K4NiP2 (space group R-3m) by DFT-PBEsol (remark: not the ground state) -> volume 32.0 A^3/atom